Within DFT-r2SCAN, tetragonal LiTlO2 in I41/amd, tetragonal is found to have a cell volume per atom of 12.0 Å³ per atom.

Within r2SCAN+U, rhombohedral Mn3(BO3)2 in R3c, rhombohedral is found to have a largest local moment of 4.09 Bohr magnetons, a volume magnetization μ0M of 0.00 T and an E(lowest non-FM order) − E(FM) of -38 meV per magnetic atom.

Within DFT-r2SCAN, cubic NaCu3Mn4O12 in Im-3, cubic is found to have a largest local moment of 2.39 Bohr magnetons, a volume magnetization μ0M of 0.64 T and an unsigned degree of spin polarisation at EF of 100 %.

Within r2SCAN+U, rhombohedral Hg2NiWO6 in R3, rhombohedral (remark: the magnetic order is undecided) is found to have a largest local moment of 1.67 Bohr magnetons, a volume magnetization μ0M of 0.08 T and an E(lowest non-FM order) − E(FM) of 1 meV per magnetic atom.

Within DFT-HSE06, Cs2NiAs4 in Cccm is found to have a calculated VBM–CBM gap of 0.62 eV.

trigonal PdICl in P3m1, trigonal was studied in r2SCAN+rVV10, where its cell volume per atom equals 28.6 Å³ per atom.

chalcopyrite NaPN2 in I-42d was studied in r2SCANh, where its calculated minimum direct band gap equals 6.25 eV and its crystal density equals 3.19 g cm⁻³.

Within DFT-r2SCAN, rock-salt LaP is found to have a crystal density of 5.04 g cm⁻³ and a cohesive energy of 5.48 eV atom⁻¹. In experiments on it, the density is 5.22 g/cm³ and the cohesive energy is 1050 kJ/mol (heats of formation).

Within r2SCAN+rVV10, BaSrF4 in P4mm is found to have a magnetic moment of 0.00 Bohr magnetons per atom.

Within r2SCANh, tetragonal LiLuS2 in I41/amd, tetragonal is found to have a calculated VBM–CBM gap of 2.98 eV.

monoclinic KCuAsO4 in Cc, monoclinic was studied in DFT-r2SCAN, where its crystal density equals 3.93 g cm⁻³, its energy above the lowest-energy combination of other phases equals -5 meV/atom and its cohesive energy equals 4.13 eV atom⁻¹.

K2MnS2 in Ibam was studied in DFT-HSE06, where its calculated VBM–CBM gap equals 3.64 eV.

Within rev-vdW-DF2, MoN2Br2 in C2/m is found to have a cell volume per atom of 21.2 Å³ per atom.

orthorhombic BiAuSCl2 in Cmcm, orthorhombic was studied in DFT-HSE06, where its calculated VBM–CBM gap equals 2.16 eV.

Within r2SCAN+U, tetragonal Pb2VTcO6 in P4/nbm, tetragonal is found to have a cell volume per atom of 12.2 Å³ per atom.

cubic MnNi6Ge in Fm-3m, cubic was studied in DFT-r2SCAN, where its cell volume per atom equals 11.1 Å³ per atom.

NdCrB2S in P3m1 was studied in DFT-PBE (remark: 4f moments left out), where its largest local moment equals 2.02 Bohr magnetons, its volume magnetization μ0M equals 0.00 T, its unsigned degree of spin polarisation at EF equals 0.0 % and its E(lowest non-FM order) − E(FM) equals -68 meV per magnetic atom.

Within r2SCAN+rVV10, rhombohedral MoI3 in R-3, rhombohedral is found to have a crystal density of 5.55 g cm⁻³, an energy above the lowest-energy combination of other phases of 7 meV/atom and a cohesive energy of 2.96 eV atom⁻¹.

Within DFT-r2SCAN, orthorhombic GdAg4Si2 in Cmmm, orthorhombic is found to have a crystal density of 8.39 g cm⁻³, an energy above the lowest-energy combination of other phases of 27 meV/atom, a cohesive energy of 3.82 eV atom⁻¹ and a DOS at the Fermi level of 0.31 per eV per atom.

Within DFT-r2SCAN, monoclinic GeH2S3 in Cc, monoclinic is found to have a crystal density of 2.32 g cm⁻³, an energy above the lowest-energy combination of other phases of 3 meV/atom and a cohesive energy of 3.19 eV atom⁻¹.

Within DFT-r2SCAN, monoclinic RbUO3Cl in P21/m, monoclinic is found to have a calculated minimum direct band gap of 2.10 eV.

Within DFT-HSE06, trigonal ordered K0.5Na0.5CuTe in P-3m1, trigonal is found to have a calculated minimum direct band gap of 1.73 eV.

TmCr(BO3)2 in R-3 was studied in r2SCAN+U, where its cell volume per atom equals 9.9 Å³ per atom.

Within DFT-PBE, hexagonal ZrNiGa in P-62m, hexagonal is found to have a magnetic moment of 0.00 Bohr magnetons per atom.